First-principles data

At the DFT-LDA level, Li2TlAsBr6 in R-3 shows a conduction-band effective mass of 0.53 mₑ.
According to r²SCAN, CaPbSO6 in P312 has a conduction-band effective mass of 0.45 mₑ.
According to r2SCAN+D3(BJ), Cu2Bi2O2SSe in P4mm has a conduction-band effective mass of 0.27 mₑ.
According to optB88-vdW, RbNa2CuS2 in I4/mmm has a conduction-band effective mass of 0.38 mₑ.